Simulation summary

[r2SCAN+U] Ba2YWO6 (space group R-3m): ab-plane hole mass = 3.6 m0, effective hole mass along the crystallographic c axis = 2.6 m0
[DFT-r2SCAN] PuBaO₂N (space group P4/mmm): atomic volume = 16.4 Å3/atom